Simulation summary

ZrPdGe in Pnma, No. 62, (001) facet, 7.7 Å film by DFT-r2SCAN → surface formation energy 2.22 J/m²
Zr4CrZn3 in P4/mmm, No. 123, (110) facet, 4.6 Å film by DFT-HSE06 → magnetization M 0.03 μB/atom
InAlGa3BP6 in Cm, No. 8 by MACE-MPA-0 (machine-learned potential) → aggregate compressional wave velocity VP 5.962 km/s, S-wave velocity of the polycrystalline material 3.230 km/s, Debye characteristic temperature from elastic data 393.7 K
X1-Lu2SiO5, niobium atom occupying a lutetium lattice site (Nb_Lu) (site 2 of 2), 1 in 8 by DFT-PBEsol → net spin magnetisation per cell 2 μB
SnClBr in Pnma by DFT-r2SCAN → theoretical largest eigenvalue gap in the neighborhood of the Fermi level 2.956 eV, theoretical HOMO-LUMO gap 2.956 eV
ordered CaTlSBr0.75Cl0.25 in R3m, No. 160 by rev-vdW-DF2 → direction-averaged hole mass mh (harmonic mean) 0.569 m₀, energy relative to the composition-weighted average of CaTlSCl and CaTlSBr in their R3m forms 0.503 meV/atom
pyrochlore Tl2Pt2O7, indium atom occupying a thallium lattice site (In_Tl), 1 in 8 by TM (remark: doubtful: it includes the strain energy of another functional's geometry) → energy of substitution -2.13 eV
MgCd2Se2Te in P3m1, No. 156, neutral tellurium self-interstitial (Te_i), 24-atom cell, from the pure elements by SOGGA → energy of formation 1.81 eV
Sr4IrS6 in R-3c, No. 167 by AM05 (remark: doubtful: the average over energy may be far from the value at the Fermi level itself, and can even change the other way) → N(E) within ~0.4 eV of EF 0.537 states/eV per atom
K3TiTa2O9 in P-3m1, neutral Ti-on-K antisite (site 1 of 2), 30-atom cell by r2SCAN+D3(BJ) → N(E) within ~0.4 eV of EF 0.224 states/eV per atom
MgAl2GeN4 in I-42m, (100) surface, 11.3 Å film by DFT-r2SCAN → theoretical lowest direct bandgap 0.368 eV
MoRh2Al in P4/mmm, No. 123, (110) facet, 9.9 Å film by DFT-r2SCAN → WF 4.61 eV
stannite Cu2HgSnTe4, tungsten atom occupying a tin lattice site (W_Sn), 1 in 4 by r2SCAN+rVV10 (remark: doubtful: the moment doesn't fit the electron count, so bands are partly filled on this k-mesh) → theoretical HOMO-LUMO gap 0.000 eV
VMo2CrN4 in P3m1, Ta substituting for V, 1 in 4 by DFT (LDA) (remark: doubtful: it includes the strain energy of another functional's geometry) → energy of substitution 0.28 eV
RhNi4CuAl6 in Amm2, neutral Cu-on-Ni antisite (site 2 of 4), 24-atom cell by rVV10 → N(E) within ~0.4 eV of EF 0.372 states/eV per atom
Cs2Li3GaO4 in Ibam, No. 72 by vdW-DF-cx → theoretical largest eigenvalue gap in the neighborhood of the Fermi level 3.944 eV, theoretical HOMO-LUMO gap 3.944 eV